Calculated properties

[r2SCAN+rVV10] organosilica glass (SiCOH) with equimolar CH3 and Si (model composition Si22C22O33H66), reaction Si-CH3 + HF → Si-F + CH4 of one molecule with one Si-CH3 bond, before the molecule arrives at one representative 1.84 Å Si–C bond, attacked Si coordinated by 3 O and 1 C, leaving C by 3 H and 1 Si at 110°, 111° and 113° to that bond (remark: the glass is a bond-switching model): net atomic charge on the attacked Si (Bader) = 3.15 e, net atomic charge of the leaving C from Bader analysis = -0.75 e